Simulation summary

bct Sn(001) surface (I4/mmm), 21.9 Å thin film / optB86b-vdW (remark: doubtful: it includes the strain energy of another functional's geometry) / specific surface energy 0.6 J/m2 [experiment: Sn (phase not stated): mean surface energy 0.685 J/m² (at high temperature, zero creep)]
Ta4GaB (P4/mcc) / PET-MAD-S 1.6 (machine-learned potential) / E_form -0.5 eV/atom